Simulation summary

## SrZn7O8 [P3m1], temperature: 300, mass of: Sr, mass: 24.3
Boltzmann equation in the hybrid HSE06, with Sr's mass set to 24.3 results
average lattice thermal conductivity at 300 K from the Boltzmann transport equation (HSE06, mass of one element changed): 11.37 W/(m·K)
maximum directional κ_lat at T = 300 K from the phonon BTE with HSE06 force constants and an artificial mass for one element: 11.62 W/(m·K)
HSE06 Boltzmann-transport lattice thermal conductivity κl along the poorest-conducting direction at 300 K after mass substitution on one element: 10.86 W/(m·K)
κL,max/κL,min at 300 K (HSE06 phonon BTE, mass of one element altered): 1.07
average κL without isotope scattering at 300 K (HSE06 BTE, one element's mass modified): 11.80 W/(m·K)
average phonon linewidth-to-frequency ratio at 300 K from the HSE06 Boltzmann transport equation with the mass of one element altered: 1.70 %

## AgZnGaS3 [Cm], temperature: 300, grain: 20, mass of: S, mass: 127.6
Boltzmann equation in the hybrid HSE06, with S's mass set to 127.6 results
average lattice thermal conductivity at 300 K from the Boltzmann transport equation (HSE06, mass of one element changed): 3.11 W/(m·K)
maximum directional κ_lat at T = 300 K from the phonon BTE with HSE06 force constants and an artificial mass for one element: 3.48 W/(m·K)
HSE06 Boltzmann-transport lattice thermal conductivity κl along the poorest-conducting direction at 300 K after mass substitution on one element: 2.66 W/(m·K)
κL,max/κL,min at 300 K (HSE06 phonon BTE, mass of one element altered): 1.31
average κL without isotope scattering at 300 K (HSE06 BTE, one element's mass modified): 3.13 W/(m·K)
average phonon linewidth-to-frequency ratio at 300 K from the HSE06 Boltzmann transport equation with the mass of one element altered: 2.59 %

## SnSiO4 [I-4], temperature: 300, mass of: Sn, mass: 72.6
Boltzmann equation in the hybrid HSE06, with Sn's mass set to 72.6 results
average lattice thermal conductivity at 300 K from the Boltzmann transport equation (HSE06, mass of one element changed): 2.86 W/(m·K)
maximum directional κ_lat at T = 300 K from the phonon BTE with HSE06 force constants and an artificial mass for one element: 3.18 W/(m·K)
HSE06 Boltzmann-transport lattice thermal conductivity κl along the poorest-conducting direction at 300 K after mass substitution on one element: 2.22 W/(m·K)
κL,max/κL,min at 300 K (HSE06 phonon BTE, mass of one element altered): 1.43
average κL without isotope scattering at 300 K (HSE06 BTE, one element's mass modified): 2.87 W/(m·K)
average phonon linewidth-to-frequency ratio at 300 K from the HSE06 Boltzmann transport equation with the mass of one element altered: 4.23 %

## Mo2O3 [R-3c], temperature: 300, mass of: Mo, mass: 27.0
Boltzmann equation in the hybrid HSE06, with Mo's mass set to 27 results
remark: without scattering by electrons
average lattice thermal conductivity at 300 K from the Boltzmann transport equation (HSE06, mass of one element changed): 61.01 W/(m·K)
maximum directional κ_lat at T = 300 K from the phonon BTE with HSE06 force constants and an artificial mass for one element: 77.45 W/(m·K)
HSE06 Boltzmann-transport lattice thermal conductivity κl along the poorest-conducting direction at 300 K after mass substitution on one element: 52.79 W/(m·K)
κL,max/κL,min at 300 K (HSE06 phonon BTE, mass of one element altered): 1.47
average κL without isotope scattering at 300 K (HSE06 BTE, one element's mass modified): 64.91 W/(m·K)
a-axis phonon thermal conductivity κph at T = 300 K from HSE06 Boltzmann transport with one element's mass artificially changed: 52.79 W/(m·K)